Calculated properties

When a Ta atom (in C10H30N5Ta; bonded to 5 N, and to O of the surface) of reacted Ta(NMe2)5 (split into C8H24N4Ta (on Hf and O) and C2H6N (on Hf)) on pristine monoclinic HfO₂(001) (at a coverage of 0.95/nm²) is calculated with PBEsol ΔSCF on r2SCAN+rVV10 geometries (remark: its lab check passed, but had no case like this; the surface is metastable, as it has a lower form; includes a rearrangement of the slab; its calibration, in a metal, may not carry over; other products may be lower; less sure for a transition metal in a compound), the Ta 4f7/2 binding energy (referenced to the vacuum level of the adsorbate-free surface, calibrated to one measured line) is 30.19 eV.
We ran hybrid DFT (HSE06) on a Be-on-Ga substitution neighboring a Ca-on-Ga substitution in GaN (gallium(III) nitride) (minimum-energy configuration at every charge state) (remark: the pair may not be bound; its two charges lie on unlike sites or axes; not checked against measurements) and found that its (-/2-) level relative to the valence band maximum is 1.44 eV, its linear pressure coefficient of ε(-1/-2) − E_VBM is 8 meV/GPa and its pressure coefficient of the depth of the (-1/-2) charge transition level below the conduction band edge is 30 meV/GPa.
We ran r2SCAN ΔSCF on r2SCAN+rVV10 geometries on an N atom (bonded to 2 C and Zr; N-C 1.45 Å, N-Zr 2.11 Å) of intact adsorbed ZrCp(NMe2)3 on 0.25 ML O(fcc)/Ir(111)-(2×2) (at a coverage of 0.98/nm²) (remark: not checked against measurements) and found that its initial-state part of the N 1s shift (relative to N bonded to 2 C and Zr in gaseous ZrCp(NMe2)3, a mean over 3 such atoms, after adding the adsorbate-free surface's work function) is 1.56 eV.
We ran r2SCAN ΔSCF on r2SCAN+rVV10 geometries on a C atom (bonded to 4 C; C-C 1.52 to 1.54 Å) of intact adsorbed 2,2,6,6-tetramethyl-3,5-heptanedione (enol) on bare Ru(0001) (coverage 0.63 per nm²) (remark: not checked against measurements) and found that its core-level C 1s binding-energy shift (relative to C bonded to 4 C in gaseous Hthd, 1.51, 1.53, 1.54 and 1.54 Å from its heavy neighbours, after adding the adsorbate-free surface's work function) is -0.69 eV, its initial-state part of the C 1s shift (relative to C bonded to 4 C in gaseous Hthd, 1.51, 1.53, 1.54 and 1.54 Å from its heavy neighbours, after adding the adsorbate-free surface's work function) is 1.30 eV and its final-state (screening) part of the C 1s shift (relative to C bonded to 4 C in gaseous Hthd, 1.51, 1.53, 1.54 and 1.54 Å from its heavy neighbours, after adding the adsorbate-free surface's work function) is -1.99 eV.
We ran r2SCAN with half a core hole on an O atom (neighbours In at 2.07 Å (which has 5 O), In at 2.13 Å (5 O), In at 2.13 Å (5 O), In at 2.22 Å (5 O)) in amorphous In-Zn-O with In:Zn = 5:1 (quenched structure 7, no defects, broadening of 1 eV, energy axis shifted so the ZnO peak matches experiment) (remark: not checked against measurements; a learned potential made the glass) and found that its O K-edge XANES peak height (absolute cross section, peak 1 of 3) is 1.11 Mb, its O K-edge absorption cross section at the 2nd of 3 peaks is 0.75 Mb and its absolute height of the 3rd of 3 oxygen K-edge absorption peaks is 0.96 Mb.
We ran LAK on r2SCAN geometries on an In atom (with a share of the trapped electrons; neighbours O at 2.13, 2.19 and 2.25 Å; nearest metal In at 2.90 Å; 4.35 Å from the defect) at interstitial H (charge -1; as a hydroxyl; nearest metals In at 2.6 Å, Zn at 2.6 Å, In at 2.7 Å, Ga at 2.8 Å and Ga at 3.0 Å) in amorphous phase of In-Ga-Zn-O with 3:2:1 cation stoichiometry (remark: such values missed their lab check, which had only other elements; a learned potential made the glass; it may ionize in a larger cell; metals trap two of the electrons, and in HSE06 such forms are almost never as stable as charge +1) and found that its nuclear quadrupole interaction constant C_Q(¹¹⁵In) is -321 MHz and its asymmetry parameter η of the electric field gradient tensor is 0.70.
We ran HSE06 ΔSCF on r2SCAN geometries on an In atom (with a share of the trapped electrons; neighbours O at 2.03, 2.11 and 2.27 Å; nearest metal In at 2.73 Å; 4.74 Å from the defect) at interstitial H (charge -1; as a hydroxyl; nearest metals Ga at 2.4 Å, Ga at 2.6 Å, Ga at 2.6 Å, In at 2.7 Å and In at 3.4 Å) in amorphous In-Ga-O with In:Ga = 1:1 (remark: not checked against measurements; a learned potential made the glass; metals trap two of the electrons, and in HSE06 such forms are almost never as stable as charge +1; without the cell's charged background, about 0.2 eV higher per unit of positive charge) and found that its In 3d XPS binding energy shift vs. the mean over In atoms in the defect-free film is -0.51 eV.
When a single Pd atom adsorbed on Au(111) is calculated with transition-state theory on r2SCAN+rVV10 (remark: this method missed its lab check on barriers; only a scale, as the barrier is under 3 kT), the per-path rate constant for hopping in the lowest-barrier direction at 250 °C is 1.4e+11 s⁻¹ and the per-path rate constant for hopping in the lowest-barrier direction at 400 °C is 2.6e+11 s⁻¹.
We ran DD-PBE0 on HSE06 geometries on the Rh interstitial in β-silicon nitride (charge 0, spin 1/2, about C1 symmetry, nucleus: Si with 4 N at 1.73 to 1.75 Å, 3.18 Å from the atom with the most spin) (remark: the isotropic part lacks core polarization) and found that its isotropic HFCC of ²⁹Si is 2.00 MHz and its axial component b of the ²⁹Si hyperfine tensor (A∥ = a + 2b) is -0.42 MHz.
When a Sn-on-Si substitution neighboring a Si vacancy defect in alpha-quartz silicon dioxide (spin state with total moment 0 μB for defect charge 0 and 1 μB for defect charge -1) is calculated with HISS (remark: a lower electronic state was found; the same atoms are lower as another defect; such values missed their lab check), the lattice relaxation energy in charge state 0, starting from the relaxed structure of charge state -1 is 4.25 eV and the lattice relaxation energy in charge state -1, starting from the relaxed structure of charge state 0 is 3.46 eV.
When a lone Ag adatom on stepped Re(0001) at the B step (triangular microfacet) is calculated with transition-state theory on r2SCAN+rVV10 (remark: this method missed its lab check on barriers), the single-path rate of adatom descent at the step via the hopping mechanism at 25 °C is 5.5e+06 s⁻¹, the single-path rate of adatom descent at the step via the hopping mechanism at 100 °C is 6.2e+07 s⁻¹, the single-path rate of adatom descent at the step via the hopping mechanism at 250 °C is 9.8e+08 s⁻¹ and the single-path rate of adatom descent at the step via the hopping mechanism at 400 °C is 4.5e+09 s⁻¹.
We ran r2SCAN+rVV10//rev-vdW-DF2 on *HCHO → *CH₂ + *O on the Co/Si-terminated CoSi₂(110) facet (remark: not checked against measurements) and found that its ΔE of reaction with adsorbates at infinite separation is -1.46 eV.
We ran DFT (r2SCAN) on a Mg-on-Al substitution neighboring a Zr-on-Al substitution in AlN (aluminum nitride) (minimum-energy configuration at every charge state) (remark: not checked against measurements) and found that its acceptor ionization energy (0/-) is 4.50 eV, its linear pressure coefficient of ε(0/-1) − E_VBM is 9 meV/GPa and its pressure coefficient of the depth of the (0/-1) charge transition level below the conduction band edge is 33 meV/GPa.
When the band of the O-H stretch of hydrogen-bonded OH bonded to two Al (the lower in wavenumber of 2 such; 3 modes per cell) at the reacting site before the step O-SiMe3* + ZnEt2 → O-ZnEt* + SiMe3Et (earlier: SiMe3(NMe2) binds at O-H and loses NMe2 as HNMe2) on hydroxyl-covered (0001) face of alpha-Al₂O₃ with 15.3 bridged OH groups/nm² (simulation cell of 1.4 nm²) is calculated with rev-vdW-DF2 (remark: such values missed their lab check in r2SCAN+rVV10), the intensity-weighted harmonic frequency ΣI_iω_i/ΣI_i is 3434 cm⁻¹.
When a Cu-on-Zn substitution neighboring an In-on-Zn substitution in ZnO (zinc(II) oxide) (charge +1, spin 1/2, about C1 symmetry, nucleus: O with 2 Zn at 1.99 Å, 1 In at 2.03 Å and 1 Cu at 2.14 Å, 2.14 Å from the atom with the most spin) is calculated with DD-PBE0 on HSE06 geometries, the e²qQ/h for ¹⁷O is -2.18 MHz and the site spin magnetisation (Voronoi-cell integration) is 0.003 electrons.
We ran hybrid DFT (HSE06) on interstitial N in HfZrO4 [Pc] (net spin 0 μB at charge +3 and 1 μB at charge +2, in a metastable form at charge +2) and found that its (3+/2+) level relative to the valence band maximum is 1.64 eV and its (3+/2+) level's depth below the conduction band minimum is 3.98 eV.
We ran r2SCAN+rVV10 on the reaction Mg* + Cl* + CH3COOH(g) → Mg(CH3COO)* + HCl(g) at a top Mg atom (originally bonded to 5 Cl) on MgCl2(10-14) (1.56 nm² cell) (remark: not checked against measurements) and found that its reaction energy of the ligand uptake step is -0.26 eV.
When diffusion of the pair of substitutional W and a vacancy on Si sites along the (112)[1-10] symmetric tilt grain boundary in C11b MoSi2 is calculated with DFT (PBEsol) (remark: not checked against measurements; the defect's lowest form includes an antisite, and might come apart), the energy change on moving the defect from bulk MoSi₂ to the boundary (negative if energetically favourable) is -2.77 eV.
We ran DFT (PBEsol) on C diffusion along the coincidence interface of Mo(110) with bcc Ta(110) (9:8 coincidence cell, rotation angle 19.5°, Ta strained by 1.1% and 1.1%) (remark: the same calculation in r2SCAN missed its lab check; an idealized interface; metastable, as the host can rebuild around the defect; the defect probably lies lower away from the interface; an atom of the conductor has entered the other material) and found that its relative energy of interstitial C, referenced to the most stable C state there is 0.00 eV.
We ran HSE06 ΔSCF on r2SCAN geometries on Al on a lattice site neighboring Ge on a lattice site in cubic diamond (carbon) (charge +1, atom: Ge with 3 C at 1.82 Å and 1 Al at 2.25 Å, part of the defect) (remark: such values missed their lab check; one k-point can split like atoms by about 0.3 eV) and found that its Ge 2p XPS chemical shift vs. Ge on the C site (q = 0) is 1.34 eV.
When the gas-phase ion-pair formation e⁻ + Pt(CO)3(NMe3) → Pt(CO)2(NMe3)⁻ (as loosely held pieces) + CO⁺ + e⁻ is calculated with PBE0-D3(BJ)//ωB97X-D3(BJ) (remark: not checked against measurements), the thermochemical onset at 0 K is 14.17 eV.
When AlCTi₂ [No. 194] (MAX phase, (0001)[21̄1̄0] shear, other stresses relaxed) is calculated with DFT (r2SCAN) (remark: not checked against measurements), the engineering shear strain γ at the ideal shear strength is 14 %.
When near-interfacial nitrogen vacancy in the Al₂SiO₅/GaN(0001) system (interface 2: N-polar GaN(0001̄) against Al₂SiO₅, site 0.8 Å into GaN with 3 Ga and 1 Si neighbours) is calculated with hybrid DFT (HSE06) (remark: one site in one model; includes a wider rearrangement of the stack; this method missed its lab check), the ε(+3/+1) − E_VBM, GaN is 0.75 eV, the (+3/+1) charge transition level below the CBM of GaN is 2.46 eV, the E(+3/+1) − E_V, with E_V of amorphous Al₂SiO₅ is 1.70 eV and the E_CBM(a-Al₂SiO₅) − ε(+3/+1) is 4.02 eV.
We ran DFT (r2SCAN) on an O atom (bonded to 1 In, 1 Ga and 1 Zn; 3.06 Å from the defect) at an O vacancy (charge 0; the missing O was bonded to 1 In, 1 Ga and 1 Zn; nearest metals Ga at 1.5 Å, In at 1.8 Å, Zn at 2.5 Å, Ga at 3.3 Å and Ga at 3.5 Å) in amorphous In-Ga-Zn oxide (In:Ga:Zn = 1:4:1) (remark: such values missed their lab check; a learned potential made the glass) and found that its electric quadrupole coupling constant C_Q of the O-17 nucleus is 5.36 MHz and its asymmetry parameter η of the electric field gradient tensor is 0.50.
We ran rev-vdW-DF2 on an Al adatom on bare RuO₂(110) and found that its minimum adatom–O distance in the ground-state adsorption geometry is 1.83 Å, its Δz from the clean surface's topmost atom, at the most stable binding site is 0.82 Å, its Bader charge q in the most favorable site is 1.79 e and its absolute value of the Hirshfeld-projected spin moment on the adatom, most stable site is 0.54 μB.
We ran r2SCAN+rVV10 on the etch step (*Ge)2GeF2 + H(g) → (*Ge)GeHF2 + *Ge• (H• breaking the Ge-Ge back bond; once the site has reacted with 1 F2) on Ge(111) surface with each topmost Ge atom bonded to one F atom (in-plane cell area of 1.25 nm²) (remark: an adsorbed atom starts beneath the surface; its k-points omit Γ, so the gap may be too wide) and found that its highest occupied level of the slab relative to the vacuum level before reaction is -7.59 eV and its vacuum-aligned LUMO level of the starting slab is -6.09 eV.
When an O atom (bonded to 3 In; 2.75 Å from the defect) at interstitial H (charge -1; as H on metal; nearest metals Zn at 1.7 Å, Zn at 2.0 Å, In at 2.4 Å, In at 2.8 Å and Ga at 3.6 Å) in amorphous phase of In-Ga-Zn-O with 2:3:1 cation stoichiometry is calculated with LAK on r2SCAN geometries (remark: such values missed their lab check; a learned potential made the glass; usually not the lowest form at this charge; includes a lasting rearrangement of the glass), the electric quadrupole coupling constant C_Q of the O-17 nucleus is 4.71 MHz.
We ran DFT (r2SCAN) on a Zn atom (bonded to 3 O; 3.31 Å from the defect) at an O vacancy holding one H (charge +1; as H on metal; the missing O was bonded to 2 In, 1 Ga and 1 Zn; nearest metals In at 2.0 Å, Zn at 2.1 Å, In at 2.4 Å, Ga at 3.0 Å and Ga at 3.3 Å) in amorphous In-Ga-Zn oxide (In:Ga:Zn = 1:3:2) (remark: such values missed their lab check; a learned potential made the glass) and found that its ⁶⁷Zn C_Q is 47.1 MHz and its asymmetry parameter η of the electric field gradient tensor is 0.80.
We ran hybrid DFT (HSE06) on a Nb-on-Zr substitution neighboring a Sc-on-Zr substitution in monoclinic zirconium oxide (charge -1, spin 1/2, about C1 symmetry, nucleus: Zr with 7 O at 2.06 to 2.27 Å, 3.32 Å from the atom with the most spin) (remark: hardly checked against measurements for such a metal; the isotropic part is numerically unsure by about 3 MHz; the isotropic part lacks core polarization) and found that its isotropic component of the ⁹¹Zr hyperfine tensor is -4.33 MHz.
We ran optB88-vdW on rev-vdW-DF2 geometries on an ordered monolayer of the phosphonic acid C12H24F3O3P (R-PO(OH)2 → RPO3H* + ½ H2, R = 12,12,12-trifluorododecyl) on clean cobalt (0001) surface (packing density 4.76 molecules/nm², 1 per supercell) (remark: not checked against measurements) and found that its per-molecule reaction energy ΔE_r (from the uncoated surface and gaseous reactant, ΔE_r < 0 favorable) is -3.15 eV.
We ran DD-PBE0 on HSE06 geometries on a Ni-on-Ge substitution in rutile germanium oxide [No. 136] (charge -2, spin 1, about D2h symmetry, nucleus: Ni with 6 O at 1.99 to 2.01 Å, part of the defect and with the most spin) (remark: transition-metal guests' couplings missed their lab check; much of the isotropic part may be the PAW potential's error; the orbital term is left out, and may be large) and found that its isotropic ⁶¹Ni hyperfine interaction is 72.9 MHz.
When the gas-phase dissociative electron attachment e⁻ + Se(NH2)(NHtBu) → Se(NHtBu) + NH2⁻ is calculated with ωB97M-V//ωB97X-D3(BJ) (remark: not checked against measurements), the thermochemical onset at 0 K is 1.55 eV.